G₀W₀@r²SCAN, with spin-orbit coupling where it matters, averaged at 300 K, over all directions run on Sr2La2MgTi3O12 (#1) finished: G0W0 avg. electron mass m* = 0.955 m0
G₀W₀@r²SCAN, with spin-orbit coupling where it matters, averaged at 300 K, over all directions run on Ba2ThZrO6 (#12) finished: G0W0 avg. electron mass m* = 0.598 m0
G₀W₀@r²SCAN, with spin-orbit coupling where it matters, averaged at 300 K, over all directions run on orthorhombic La2TiO5 finished: G0W0 avg. electron mass m* = 3.501 m0
G₀W₀@r²SCAN, with spin-orbit coupling where it matters, averaged at 300 K, over all directions run on GeO (P212121) finished: G0W0 avg. electron mass m* = 0.611 m0
G₀W₀@r²SCAN, with spin-orbit coupling where it matters, averaged at 300 K, over all directions run on BeZnSi2P4 (#82) finished: G0W0 avg. electron mass m* = 0.371 m0
G₀W₀@r²SCAN, with spin-orbit coupling where it matters, averaged at 300 K run on rhodium diarsenide (RhAs2) (#14), start: r²SCAN, carriers: electrons finished: G0W0 avg. electron mass m* = 0.69 m0
G₀W₀@r²SCAN, with spin-orbit coupling where it matters, averaged at 300 K, over all directions run on ordered Ge0.25Si0.75 (#115) finished: G0W0 avg. electron mass m* = 0.38 m0